DFT results

r²SCAN+rVV10 gives Ac4Ir2Se (space group R-3m) a reflectance at a wavelength of 450 nm of 38 %, a reflectance at a wavelength of 550 nm of 30 %, a reflectance at a wavelength of 633 nm of 48 % and a reflectance at a wavelength of 650 nm of 50 %.

r2SCAN predicts that Ti2RhAl3 (space group P63/mmc) has a reflectance at a wavelength of 450 nm of 45 %, a reflectance at a wavelength of 550 nm of 56 %, a reflectance at a wavelength of 633 nm of 59 % and a reflectance at a wavelength of 650 nm of 59 %.

r2SCAN predicts that Cr2Ni9Al (space group P4/mmm) has a reflectance at a wavelength of 450 nm of 64 %, a reflectance at a wavelength of 550 nm of 68 %, a reflectance at a wavelength of 633 nm of 69 % and a reflectance at a wavelength of 650 nm of 69 %.

r2SCAN predicts that MgPt6Sn (space group P4/mmm) has a reflectance at a wavelength of 450 nm of 65 %, a reflectance at a wavelength of 550 nm of 63 %, a reflectance at a wavelength of 633 nm of 60 % and a reflectance at a wavelength of 650 nm of 60 %.

r²SCAN+rVV10 predicts that Sr4P3 (space group I-43d) has a reflectance at a wavelength of 450 nm of 32 %, a reflectance at a wavelength of 550 nm of 19 %, a reflectance at a wavelength of 633 nm of 15 % and a reflectance at a wavelength of 650 nm of 14 %.

r2SCAN gives BaMn2Ga9 (space group P6/mmm) a reflectance at a wavelength of 450 nm of 57 %, a reflectance at a wavelength of 550 nm of 57 %, a reflectance at a wavelength of 633 nm of 58 % and a reflectance at a wavelength of 650 nm of 58 %.

r2SCAN predicts that Y2Ni3Si2 (space group C2/m) has a reflectance at a wavelength of 450 nm of 43 %, a reflectance at a wavelength of 550 nm of 50 %, a reflectance at a wavelength of 633 nm of 53 % and a reflectance at a wavelength of 650 nm of 54 %.

r2SCAN gives La2MgCo (space group P4/mmm) a reflectance at a wavelength of 450 nm of 59 %, a reflectance at a wavelength of 550 nm of 56 %, a reflectance at a wavelength of 633 nm of 56 % and a reflectance at a wavelength of 650 nm of 56 %.

r2SCAN predicts that PdPtGe4 (space group Pnc2) has a reflectance at a wavelength of 450 nm of 56 %, a reflectance at a wavelength of 550 nm of 53 %, a reflectance at a wavelength of 633 nm of 55 % and a reflectance at a wavelength of 650 nm of 56 %.

r²SCAN+rVV10 predicts that TiVS4 (space group C2/m) has a reflectance at a wavelength of 450 nm of 27 %, a reflectance at a wavelength of 550 nm of 43 %, a reflectance at a wavelength of 633 nm of 43 % and a reflectance at a wavelength of 650 nm of 42 %.

r2SCAN gives Ta3Sb2S6 (space group P63/mcm) a reflectance at a wavelength of 450 nm of 34 %, a reflectance at a wavelength of 550 nm of 37 %, a reflectance at a wavelength of 633 nm of 39 % and a reflectance at a wavelength of 650 nm of 39 %.

r2SCAN gives La4CoCu (space group P21/m) a reflectance at a wavelength of 450 nm of 58 %, a reflectance at a wavelength of 550 nm of 62 %, a reflectance at a wavelength of 633 nm of 61 % and a reflectance at a wavelength of 650 nm of 62 %.

r2SCAN gives Ba2Pd5As4 (space group Fmmm) a reflectance at a wavelength of 450 nm of 39 %, a reflectance at a wavelength of 550 nm of 40 %, a reflectance at a wavelength of 633 nm of 45 % and a reflectance at a wavelength of 650 nm of 45 %.

r2SCAN predicts that BaNiZn2Ga (space group P4/mmm) has a reflectance at a wavelength of 450 nm of 59 %, a reflectance at a wavelength of 550 nm of 57 %, a reflectance at a wavelength of 633 nm of 54 % and a reflectance at a wavelength of 650 nm of 52 %.

r2SCAN predicts that Y3Rh2Ir (space group P-3m1) has a reflectance at a wavelength of 450 nm of 33 %, a reflectance at a wavelength of 550 nm of 49 %, a reflectance at a wavelength of 633 nm of 60 % and a reflectance at a wavelength of 650 nm of 62 %.

r2SCAN predicts that WCrAl2 (space group P4mm) has a reflectance at a wavelength of 450 nm of 58 %, a reflectance at a wavelength of 550 nm of 52 %, a reflectance at a wavelength of 633 nm of 48 % and a reflectance at a wavelength of 650 nm of 48 %.

r2SCAN gives NdNi4Cd (space group F-43m) a reflectance at a wavelength of 450 nm of 46 %, a reflectance at a wavelength of 550 nm of 59 %, a reflectance at a wavelength of 633 nm of 65 % and a reflectance at a wavelength of 650 nm of 65 %.

r2SCAN predicts that Ti2Pt2Cu (space group P4/mbm) has a reflectance at a wavelength of 450 nm of 47 %, a reflectance at a wavelength of 550 nm of 56 %, a reflectance at a wavelength of 633 nm of 55 % and a reflectance at a wavelength of 650 nm of 56 %.

r2SCAN predicts that Hf3Pd12Ag (space group P4/mmm) has a reflectance at a wavelength of 450 nm of 63 %, a reflectance at a wavelength of 550 nm of 61 %, a reflectance at a wavelength of 633 nm of 55 % and a reflectance at a wavelength of 650 nm of 54 %.

r2SCAN predicts that ZrRhPdCu (space group F-43m) has a reflectance at a wavelength of 450 nm of 54 %, a reflectance at a wavelength of 550 nm of 49 %, a reflectance at a wavelength of 633 nm of 53 % and a reflectance at a wavelength of 650 nm of 54 %.

r2SCAN gives ordered LaPt2Ge1.5Si0.5 (space group P-4m2) a reflectance at a wavelength of 450 nm of 42 %, a reflectance at a wavelength of 550 nm of 42 %, a reflectance at a wavelength of 633 nm of 51 % and a reflectance at a wavelength of 650 nm of 52 %.

r2SCAN predicts that Mg2Zn6Ga (space group P-3m1) has a reflectance at a wavelength of 450 nm of 82 %, a reflectance at a wavelength of 550 nm of 81 %, a reflectance at a wavelength of 633 nm of 79 % and a reflectance at a wavelength of 650 nm of 79 %.

r²SCAN+rVV10 gives Ba3Pd4Bi2As2 (space group P-3m1) a reflectance at a wavelength of 450 nm of 44 %, a reflectance at a wavelength of 550 nm of 43 %, a reflectance at a wavelength of 633 nm of 40 % and a reflectance at a wavelength of 650 nm of 41 %.

r2SCAN gives Ba2MgAu4In3 (space group P-4m2) a reflectance at a wavelength of 450 nm of 61 %, a reflectance at a wavelength of 550 nm of 66 %, a reflectance at a wavelength of 633 nm of 63 % and a reflectance at a wavelength of 650 nm of 64 %.

r2SCAN gives MgPd2Au2 (space group C2/m) a reflectance at a wavelength of 450 nm of 52 %, a reflectance at a wavelength of 550 nm of 57 %, a reflectance at a wavelength of 633 nm of 59 % and a reflectance at a wavelength of 650 nm of 59 %.

r2SCAN gives Zr3TaN4 (space group R-3m) a reflectance at a wavelength of 450 nm of 82 %, a reflectance at a wavelength of 550 nm of 90 %, a reflectance at a wavelength of 633 nm of 93 % and a reflectance at a wavelength of 650 nm of 93 %.

r2SCAN gives TiW3N4 (space group Pm-3m) a reflectance at a wavelength of 450 nm of 86 %, a reflectance at a wavelength of 550 nm of 92 %, a reflectance at a wavelength of 633 nm of 92 % and a reflectance at a wavelength of 650 nm of 92 %.

r2SCAN gives Ba3Pt2Au (space group Cmmm) a reflectance at a wavelength of 450 nm of 45 %, a reflectance at a wavelength of 550 nm of 45 %, a reflectance at a wavelength of 633 nm of 44 % and a reflectance at a wavelength of 650 nm of 43 %.

r2SCAN predicts that NdPtGa (space group Pnma) has a reflectance at a wavelength of 450 nm of 45 %, a reflectance at a wavelength of 550 nm of 48 %, a reflectance at a wavelength of 633 nm of 56 % and a reflectance at a wavelength of 650 nm of 58 %.

r2SCAN predicts that Mg2Pd5SnSi2 (space group P4/mbm) has a reflectance at a wavelength of 450 nm of 47 %, a reflectance at a wavelength of 550 nm of 58 %, a reflectance at a wavelength of 633 nm of 63 % and a reflectance at a wavelength of 650 nm of 63 %.

r2SCAN predicts that HfNbB2 (space group Amm2) has a reflectance at a wavelength of 450 nm of 42 %, a reflectance at a wavelength of 550 nm of 47 %, a reflectance at a wavelength of 633 nm of 52 % and a reflectance at a wavelength of 650 nm of 52 %.

r2SCAN gives CaMg3Ag2 (space group P6/mmm) a reflectance at a wavelength of 450 nm of 71 %, a reflectance at a wavelength of 550 nm of 76 %, a reflectance at a wavelength of 633 nm of 76 % and a reflectance at a wavelength of 650 nm of 77 %.